Calculated properties

At the DFT (r2SCAN) level, H_i in amorphous InGaZnO<sub>4</sub> generated with a cooling rate of 3 K/ps (0 charge state, H–Zn bond lengths 1.81 Å and 1.88 Å, shortest H···O distance 2.45 Å) (remark: a learned potential made the glass) shows a Q<sub>B</sub>(H) of -0.18 e.